DFT results

Q: What does r2SCAN+rVV10//rev-vdW-DF2 give for the reaction Ti(N(CH3)2)2Cl2* + H* → Ti(N(CH3)2)Cl2* + HN(CH3)2* on Si/Ti-terminated C54-TiSi2(131) (axes a < b < c) (remark: the same calculation in rev-vdW-DF2 missed its lab check)?
A: The barrier height from the separately adsorbed reactants is 1.39 eV.

Task: estimate the RPBE//rev-vdW-DF2 result for the reaction Ir(MeCp)(cod)* + O* → Ir(cyclo[C(CH2)CHCHCHCH])(cod)* + OH* on Ir(111) precovered with 5.0 O per nm² (1.61 nm² cell, cod: 1,5-cyclooctadiene).
Answer: barrier height from the separately adsorbed reactants 1.37 eV

Q: What does optB88-vdW//rev-vdW-DF2 give for the reaction NH3* + I* → NH2* + HI* on Si-terminated Mo5Si3(110) (remark: the same calculation in rev-vdW-DF2 missed its lab check)?
A: The barrier height from the separately adsorbed reactants is 1.98 eV.

Task: estimate the rev-vdW-DF2 result for the reaction ZrCpCl3* + SiI3* → ZrCpCl2* + SiClI3* on Si-terminated ZrSi2(021) (axes c < a < b) (remark: this method missed its lab check; the saddle has no imaginary mode on a rigid slab; close to its periodic image, so may depend on the cell's size; a lower path, on which other bonds change too, may exist).
Answer: barrier height from the separately adsorbed reactants 1.05 eV

Q: What does optB88-vdW//rev-vdW-DF2 give for ZrBr4* + H* → ZrBr3* + HBr* on Al-terminated D0₂₃-ZrAl3(110) (remark: the same calculation in rev-vdW-DF2 missed its lab check; the path's real top is probably higher; only an estimate, as no saddle converged)?
A: The barrier height from the separately adsorbed reactants is 2.33 eV.

Task: estimate the RPBE//rev-vdW-DF2 result for the reaction Mo((CH3)3CN)2(N(CH3)2)2* + H* → Mo((CH3)3CN)2(N(CH3)2)* + HN(CH3)2* on Si-terminated tetragonal MoSi2(112) precovered with 4.8 H per nm² (1.65 nm² cell) (remark: the surface itself rearranges).
Answer: barrier height from the separately adsorbed reactants 0.94 eV

Task: estimate the RPBE//rev-vdW-DF2 result for the reaction CHCCHCHCHCC* + O* → CCCHCHCHCC* + OH* on Rh(100).
Answer: barrier height from the separately adsorbed reactants 1.34 eV

Q: What does RPBE//rev-vdW-DF2 give for formation of adsorbed CH3CH(CH3)CH3 from Al(CH3CH(CH2)CH3)* and H*, leaving Al*, on the Al-terminated NiAl(100) facet?
A: The barrier height from the separately adsorbed reactants is 1.93 eV.

Q: What does rev-vdW-DF2 give for the reaction Ru(Me-amd)2(CO)2* + O* → Ru(Me-amd)2(CO)* + CO2* on Ru(0001) precovered with 5.0 O per nm² (1.59 nm² cell, Me-amd: N,N'-dimethylacetamidinate) (remark: this method missed its lab check on clean surfaces' barriers; the barrier may be far too high, as the path may not begin at the reactant's lowest pose; a lower path, on which other bonds change too, may exist; the barrier may be too low, as DFT didn't follow the whole path; DFT didn't follow the whole path)?
A: The barrier height from the separately adsorbed reactants is 2.70 eV.

Task: estimate the RPBE//rev-vdW-DF2 result for H transfer from CH3CH2OH* to dmap*, giving Hdmap* and CH3CH2O*, on Ni(111) (Hdmap: 1-dimethylamino-2-propanol, dmap: 1-dimethylamino-2-propoxide) (remark: the saddle has no imaginary mode on a rigid slab).
Answer: barrier height from the separately adsorbed reactants 0.51 eV

Task: estimate the r2SCAN+rVV10//rev-vdW-DF2 result for the reaction Co(EtCp)2* + H* → Co(EtCp)* + EtCpH* on Co(0001) (EtCpH: 1-ethylcyclopentadiene) (remark: the same calculation in rev-vdW-DF2 missed its lab check; its magnetic state may differ from rev-vdW-DF2's; the path may rise further; an H atom lies under the surface at this top, so a lower path may exist; only an estimate, as no saddle converged).
Answer: barrier height from the separately adsorbed reactants 1.41 eV

Q: What does r2SCAN+rVV10//rev-vdW-DF2 give for the reaction MoCp2Cl2* + H* → MoCpCl2* + CpH* on Mo(110) precovered with 11.4 H per nm² (1.75 nm² cell) (remark: the same calculation in rev-vdW-DF2 missed its lab check on clean surfaces' barriers; an adsorbed state may be short-lived; only an estimate, as no saddle converged)?
A: The barrier height from the separately adsorbed reactants is 0.97 eV.

Q: What does rev-vdW-DF2 give for the reaction ScI3* + SiCl3* → ScI2* + SiCl3I* on Sc/Si-terminated ScSi(010) (axes c < a < b) (remark: this method missed its lab check; close to its periodic image, so may depend on the cell's size; only an estimate, as no saddle converged; a reactant or product has no intact minimum; further bonds break past the saddle)?
A: The barrier height from the separately adsorbed reactants is 0.65 eV.

Task: estimate the rev-vdW-DF2 result for the reaction HfBr2* + H* → HfBr* + HBr* on the Hf/N-terminated HfN(100) surface (remark: this method missed its lab check; a lower path, on which other bonds change too, may exist; freeing the products takes more than this barrier; a reactant or product has no intact minimum).
Answer: barrier height from the separately adsorbed reactants 3.41 eV

Task: estimate the optB88-vdW//rev-vdW-DF2 result for Ni(TMEDA)Cl2* + AlCl2* → Ni(TMEDA)Cl* + AlCl3* on Al-terminated Ni2Al3(10-11) (tmeda: tetramethylethylenediamine) (remark: the same calculation in rev-vdW-DF2 missed its lab check).
Answer: barrier height from the separately adsorbed reactants 0.23 eV

Task: estimate the r2SCAN+rVV10//rev-vdW-DF2 result for CHCCHCHCHO* + O* -> CHCCHCHCO* + OH* on Pt (111) (remark: the same calculation in rev-vdW-DF2 missed its lab check).
Answer: barrier height from the separately adsorbed reactants 1.65 eV

Q: What does r2SCAN+rVV10//rev-vdW-DF2 give for the AlI2* + CuCl* → AlClI2* + Cu* reaction on the θ phase of CuAl2, (101) surface, Al/Cu-terminated (remark: the same calculation in rev-vdW-DF2 missed its lab check; the saddle is only one stage's, and another may be higher; DFT didn't follow the whole path)?
A: The barrier height from the separately adsorbed reactants is 0.05 eV.

Q: What does optB88-vdW//rev-vdW-DF2 give for CH3C(N)NCH2O* + O* -> CH3C(N)NCHO* + OH* on Cu (111) (remark: the same calculation in rev-vdW-DF2 missed its lab check)?
A: The barrier height from the separately adsorbed reactants is 0.90 eV.

Task: estimate the RPBE//rev-vdW-DF2 result for the reaction Rh(CH2CHCH2)(CO)2* + H* → Rh(CO)2* + CH3CHCH2* on Si-terminated MnP-type RhSi(011) (axes b < a < c) precovered with 12.6 H per nm² (1.58 nm² cell) (remark: the layer rearranges into a higher form than its reference, and a lower one may exist; the barrier may be too low, as DFT didn't follow the whole path; DFT didn't follow the whole path).
Answer: barrier height from the separately adsorbed reactants 1.00 eV

Task: estimate the RPBE//rev-vdW-DF2 result for Al(C2H5)3* + CuI* → Al(C2H5)3I* + Cu* over Al/Cu-terminated η2-CuAl(001), axes labelled so that b < c < a (remark: only an estimate, as no saddle converged).
Answer: barrier height from the separately adsorbed reactants 0.74 eV

Task: estimate the optB88-vdW//rev-vdW-DF2 result for the surface reaction Al(N(CH3)2)2(ads) + Ti(CH3)Cl3(ads) → Al(N(CH3)2)2Cl(ads) + Ti(CH3)Cl2(ads) on Al-terminated Al3Ti(110) (remark: the same calculation in rev-vdW-DF2 missed its lab check).
Answer: barrier height from the separately adsorbed reactants 0.57 eV

Task: estimate the rev-vdW-DF2 result for WF6* + AlH2* → WF5* + AlH2F* on W(110) (remark: this method missed its lab check; an adsorbed state has a lower form, perhaps behind a barrier; the path may rise further; only an estimate, as no saddle converged).
Answer: barrier height from the separately adsorbed reactants 0.98 eV

Q: What does optB88-vdW//rev-vdW-DF2 give for the surface step NH* + O* → OH* + N* on Si-terminated HfSi(210) (axes b < c < a) (remark: the same calculation in rev-vdW-DF2 missed its lab check)?
A: The barrier height from the separately adsorbed reactants is 1.85 eV.

Task: estimate the optB88-vdW//rev-vdW-DF2 result for the reaction Ti(N(CH3)2)3(Cp)* + H* → Ti(N(CH3)2)3* + CpH* on N/Ti-terminated TiN(100) (remark: the same calculation in rev-vdW-DF2 missed its lab check; the path may rise further; a lower path, on which other bonds change too, may exist; only an estimate, as no saddle converged).
Answer: barrier height from the separately adsorbed reactants 2.12 eV